DFT results

InGaZnO4 in the amorphous state, Zn atom (neighbours O at 1.93, 1.98, 2.07 and 2.14 Å; nearest metal Ga at 3.06 Å; 2.06 Å from the defect) at an O vacancy (charge +2; the missing O was bonded to 1 Ga and 3 Zn; nearest metals Zn at 2.1 Å, Zn at 2.1 Å, Ga at 2.1 Å, Zn at 2.3 Å and Ga at 3.1 Å) / r2SCAN ΔSCF (remark: not checked against measurements; a learned potential made the glass; without the cell's charged background, about 0.2 eV higher per unit of positive charge) / XPS chemical shift ΔE_b of the Zn 2p level relative to its mean in the defect-free film 0.87 eV
a-In–Ga–Zn–O with cation ratio In:Ga:Zn = 2:1:1, Zn atom (with a share of the trapped electrons; neighbours O at 1.94 and 2.07 Å; H at 1.77 Å; nearest metal In at 2.56 Å; 1.47 Å from the defect) at an O vacancy holding one H (charge -1; as H on metal; the missing O was bonded to 2 In and 2 Zn; nearest metals Zn at 1.5 Å, Zn at 2.1 Å, In at 2.5 Å, In at 2.5 Å and In at 2.9 Å) / LAK ΔSCF on r2SCAN geometries (remark: not checked against measurements; a learned potential made the glass; it may ionize in a larger cell; metals trap two of the electrons, and in HSE06 such forms are almost never as stable as charge +1; includes a lasting rearrangement of the glass; without the cell's charged background, about 0.2 eV higher per unit of positive charge) / XPS chemical shift ΔE_b of the Zn 2p level relative to its mean in the defect-free film 0.21 eV
amorphous In-Ga-Zn oxide (In:Ga:Zn = 3:1:2), Zn atom (neighbours O at 1.95, 1.95, 1.98 and 2.10 Å; nearest metal Ga at 2.98 Å), defect-free, quenched sample 3 / r2SCAN ΔSCF (remark: not checked against measurements; a learned potential made the glass) / XPS chemical shift ΔE_b of the Zn 2p level relative to its mean in the defect-free film -0.08 eV
a-In–Ga–Zn–O with cation ratio In:Ga:Zn = 1:1:2, nearest metal to an H on metal at an O vacancy holding two H (charge 0) / r2SCAN ΔSCF (remark: not checked against measurements; a learned potential made the glass; some sites include a lasting rearrangement of the glass) / E_b(Zn 2p, highest of 4 Zn sites) − E_b(Zn 2p, defect-free film mean) 0.48 eV / Zn 2p XPS BE shift variability between sites where the probed atom is Zn (1 SD, n = 4) 0.46 eV
amorphous In-Zn-O with In:Zn = 1:3, Zn atom (with a share of the trapped electrons; neighbours O at 1.99, 2.04 and 2.05 Å; nearest metal Zn at 2.37 Å; 2.03 Å from the defect) at interstitial H (charge -1; as a hydroxyl; nearest metals Zn at 2.0 Å, Zn at 2.2 Å, Zn at 2.6 Å, In at 2.6 Å and Zn at 2.7 Å) / r2SCAN ΔSCF (remark: not checked against measurements; a learned potential made the glass; it may ionize in a larger cell; metals trap two of the electrons, and in HSE06 such forms are almost never as stable as charge +1; without the cell's charged background, about 0.2 eV higher per unit of positive charge) / XPS chemical shift ΔE_b of the Zn 2p level relative to its mean in the defect-free film -0.38 eV
a-In–Ga–Zn–O with cation ratio In:Ga:Zn = 1:1:4, metal atom (of those within 4 Å) whose 1s level changes most at interstitial H (charge +1) / HSE06 ΔSCF on r2SCAN geometries (remark: not checked against measurements; a learned potential made the glass; without the cell's charged background, about 0.2 eV higher per unit of positive charge; some sites include a lasting rearrangement of the glass) / Zn 2p ⟨ΔE_b⟩ over 8 Zn sites (zero at the mean Zn binding energy of the film without defects) 0.09 eV / Zn 2p binding energy minus its mean value in the defect-free film (minimum over 8 Zn sites) -0.56 eV / E_b(Zn 2p, highest of 8 Zn sites) − E_b(Zn 2p, defect-free film mean) 0.86 eV
amorphous In-Ga-Zn oxide (In:Ga:Zn = 1:3:6), Zn atom (neighbours O at 1.90, 1.90, 2.04 and 2.19 Å; nearest metal Ga at 2.82 Å; 2.99 Å from the defect) at interstitial H (charge +1; as a hydroxyl; nearest metals Zn at 2.5 Å, Zn at 2.5 Å, In at 2.7 Å, Ga at 2.9 Å and Zn at 3.0 Å) / HSE06 ΔSCF on r2SCAN geometries (remark: not checked against measurements; a learned potential made the glass; the structure isn't a minimum in HSE06; without the cell's charged background, about 0.2 eV higher per unit of positive charge) / XPS chemical shift ΔE_b of the Zn 2p level relative to its mean in the defect-free film 0.31 eV
amorphous Ga-Zn-O with Ga:Zn = 1:5, Zn atom (with a share of the trapped electrons; neighbours O at 2.00, 2.00 and 2.18 Å; nearest metal Zn at 2.41 Å; 2.6 Å from the defect) at interstitial H (charge -1; as a hydroxyl; nearest metals Zn at 2.5 Å, Zn at 2.5 Å, Zn at 2.6 Å, Zn at 2.6 Å and Zn at 3.1 Å) / LAK ΔSCF on r2SCAN geometries (remark: not checked against measurements; a learned potential made the glass; metals trap two of the electrons, and in HSE06 such forms are almost never as stable as charge +1; includes a lasting rearrangement of the glass; without the cell's charged background, about 0.2 eV higher per unit of positive charge) / XPS chemical shift ΔE_b of the Zn 2p level relative to its mean in the defect-free film -0.33 eV
amorphous In-Ga-Zn oxide (In:Ga:Zn = 2:1:2), Zn atom (neighbours O at 1.93, 1.98, 2.01 and 2.04 Å; nearest metal Zn at 3.02 Å; 3.02 Å from the defect) at interstitial H (charge +1; as a hydroxyl; nearest metals Ga at 2.4 Å, In at 2.4 Å, In at 2.7 Å, Zn at 2.8 Å and Zn at 3.0 Å) / r2SCAN ΔSCF (remark: not checked against measurements; a learned potential made the glass; without the cell's charged background, about 0.2 eV higher per unit of positive charge) / XPS chemical shift ΔE_b of the Zn 2p level relative to its mean in the defect-free film -0.06 eV
a-In–Ga–Zn–O with cation ratio In:Ga:Zn = 1:2:1, Zn atom (neighbours O at 1.92, 1.96 and 1.99 Å; H at 1.69 Å; nearest metal Ga at 2.91 Å; 1.69 Å from the defect) at an O vacancy holding one H (charge -1; as H on metal; the missing O was bonded to 1 Ga and 3 Zn; nearest metals Zn at 1.7 Å, Zn at 1.8 Å, Zn at 2.3 Å, Ga at 2.8 Å and In at 3.5 Å) / r2SCAN ΔSCF (remark: not checked against measurements; a learned potential made the glass; metals trap two of the electrons, and in HSE06 such forms are almost never as stable as charge +1; without the cell's charged background, about 0.2 eV higher per unit of positive charge) / XPS chemical shift ΔE_b of the Zn 2p level relative to its mean in the defect-free film 0.27 eV
a-In–Ga–Zn–O with cation ratio In:Ga:Zn = 1:3:2, Zn atom (neighbours O at 1.96, 1.97, 1.98 and 2.04 Å; nearest metal Zn at 3.08 Å), pristine, quenched model 7 / HSE06 ΔSCF on r2SCAN geometries (remark: not checked against measurements; a learned potential made the glass) / XPS chemical shift ΔE_b of the Zn 2p level relative to its mean in the defect-free film -0.01 eV
amorphous In-Ga-Zn oxide (In:Ga:Zn = 3:1:1), Zn atom (with a share of the trapped electrons; neighbours O at 1.89, 1.98 and 2.27 Å; nearest metal Ga at 2.33 Å; 1.76 Å from the defect) at an O vacancy holding one H (charge -1; as H on metal; the missing O was bonded to 2 In and 1 Zn; nearest metals Ga at 1.1 Å, Zn at 1.8 Å, Zn at 2.0 Å, In at 3.3 Å and Zn at 3.4 Å) / r2SCAN ΔSCF (remark: not checked against measurements; a learned potential made the glass; it may ionize in a larger cell; metals trap two of the electrons, and in HSE06 such forms are almost never as stable as charge +1; without the cell's charged background, about 0.2 eV higher per unit of positive charge) / XPS chemical shift ΔE_b of the Zn 2p level relative to its mean in the defect-free film -0.07 eV
non-crystalline HfO2 layer over a non-crystalline In3GaZn2O8 underlayer, Zn atom (bonded to 4 O at 1.93 to 2.02 Å; 7.0 Å into the amorphous In3GaZn2O8 from the interface) in a stack / r2SCAN ΔSCF on HSE06 geometries (remark: atoms' shifts narrowly missed their lab check; one small model of the interface) / ΔBE(Zn 2p) vs. the amorphous In3GaZn2O8 interior mean 0.03 eV
amorphous Ga-Zn-O with Ga:Zn = 1:2, metal atom (of those within 4 Å) whose 1s level changes most at an O vacancy (charge +2) / HSE06 ΔSCF on r2SCAN geometries (remark: not checked against measurements; a learned potential made the glass; without the cell's charged background, about 0.2 eV higher per unit of positive charge; some sites include a lasting rearrangement of the glass) / Zn 2p ⟨ΔE_b⟩ over 6 Zn sites (zero at the mean Zn binding energy of the film without defects) 0.63 eV / Zn 2p binding energy minus its mean value in the defect-free film (minimum over 6 Zn sites) 0.19 eV / E_b(Zn 2p, highest of 6 Zn sites) − E_b(Zn 2p, defect-free film mean) 1.13 eV
amorphous In-Ga-Zn oxide (In:Ga:Zn = 5:1:6), Zn atom (with a share of the trapped electrons; neighbours O at 1.93, 2.00 and 2.07 Å; nearest metal In at 2.54 Å; 1.54 Å from the defect) at an O vacancy (charge 0; the missing O was bonded to 1 In and 3 Zn; nearest metals In at 1.5 Å, Zn at 1.5 Å, Zn at 2.4 Å, Zn at 2.9 Å and In at 3.5 Å) / r2SCAN ΔSCF (remark: not checked against measurements; a learned potential made the glass; it may ionize in a larger cell) / XPS chemical shift ΔE_b of the Zn 2p level relative to its mean in the defect-free film -0.20 eV
a-In–Ga–Zn–O with cation ratio In:Ga:Zn = 2:2:1, Zn atom (with a share of the trapped electrons; neighbours O at 1.95, 2.05 and 2.42 Å; nearest metal In at 2.73 Å; 3.73 Å from the defect) at interstitial H (charge -1; as a hydroxyl; nearest metals Ga at 2.3 Å, Ga at 2.8 Å, In at 2.9 Å, Zn at 2.9 Å and In at 3.3 Å) / r2SCAN ΔSCF (remark: not checked against measurements; a learned potential made the glass; metals trap two of the electrons, and in HSE06 such forms are almost never as stable as charge +1; includes a lasting rearrangement of the glass; without the cell's charged background, about 0.2 eV higher per unit of positive charge) / XPS chemical shift ΔE_b of the Zn 2p level relative to its mean in the defect-free film -0.26 eV
c-silicon, substitutional zinc impurity next to a sodium interstitial, charge -1, atom: Zn with 4 Si at 2.28 to 2.45 Å and 1 Na at 2.46 Å, part of the defect / PBEsol ΔSCF on r2SCAN geometries (remark: such values missed their lab check, which had only other elements; one k-point can split like atoms by about 0.3 eV) / Zn 2p BE shift referenced to the zinc-on-silicon defect with charge -2 0.45 eV
amorphous In-Zn oxide (In:Zn = 1:5), Zn atom (neighbours O at 1.89, 1.98 and 2.20 Å; H at 1.58 Å; nearest metal Zn at 2.56 Å; 1.58 Å from the defect) at an O vacancy holding two H (charge 0; as two H on metals; the missing O was bonded to 1 In and 3 Zn; nearest metals Zn at 2.0 Å, Zn at 2.1 Å, In at 2.4 Å, Zn at 2.6 Å and Zn at 2.6 Å) / HSE06 ΔSCF on r2SCAN geometries (remark: not checked against measurements; a learned potential made the glass) / XPS chemical shift ΔE_b of the Zn 2p level relative to its mean in the defect-free film 0.34 eV
amorphous In-Zn-O with In:Zn = 1:2, Zn atom (neighbours O at 1.85, 1.88 and 1.95 Å; nearest metal Zn at 2.90 Å; 2.43 Å from the defect) at an O vacancy (charge +2; the missing O was bonded to 2 In and 2 Zn; nearest metals In at 2.2 Å, Zn at 2.3 Å, Zn at 2.4 Å, In at 2.6 Å and Zn at 3.4 Å) / LAK ΔSCF on r2SCAN geometries (remark: not checked against measurements; a learned potential made the glass; includes a lasting rearrangement of the glass; without the cell's charged background, about 0.2 eV higher per unit of positive charge) / XPS chemical shift ΔE_b of the Zn 2p level relative to its mean in the defect-free film 1.09 eV
wurtzite ZnO (P63mc), Ti on Zn's site, charge +2, atom: Zn with 4 O at 1.94 to 2.10 Å, 3.3 Å from the defect / r2SCAN ΔSCF (remark: such values missed their lab check, which had only other elements) / Zn 2p BE shift vs. pristine crystal 1.04 eV / initial-state contribution to the Zn 2p core-level shift relative to the perfect crystal 1.08 eV / core-hole screening component of the zinc 2p XPS chemical shift vs. the defect-free crystal -0.04 eV